Compound & Symmetry & Case & Theory & Remark & Result \\
\hline
SrPd2SiP & I4mm & - & r2SCAN+SOC & - & density of states within about 0.2 eV of the Fermi level 0.418 states/eV per atom \\
AsBaBiCaZn & No. 36 & - & mBEEF & doubtful: it includes the strain energy of another functional's geometry & energy of mixing from BaCaZnBi2 and BaCaZnAs2 in the Cmc21 structure 24.01 meV/atom \\
YGaF6 (yttrium gallium fluoride) & No. 148 & - & PET-MAD-S 1.6 (machine-learned potential) & - & formation energy -3.67 eV per atom \\
Cd3Pt4In intermetallic & No. 139 & - & HSE12 & - & volume 17.1 Å³ per atom \\
In4GaAs5 & Imm2 & - & r2SCAN meta-GGA & - & lowest optical phonon at the zone centre (negative if imaginary) 47.68 cm⁻¹ \\
AlGa5P4Sb2 & No. 25 & - & r2SCAN meta-GGA & without LO-TO splitting & highest zone-center phonon frequency 413 cm⁻¹ \\
AgO3Se & No. 11 & +4.5% (001) biaxial strain, out-of-plane dimension fixed & HSE06 hybrid DFT & - & mean distance to the nearest neighbour 1.854 Å; shortest distance from O to its first shell of neighbours 1.637 Å; longest distance from O to its first shell of neighbours 1.946 Å \\
ZrTi3N4 (zirconium titanium nitride) & No. 47 & - & r2SCAN meta-GGA & - & calculated band gap 0.00 eV \\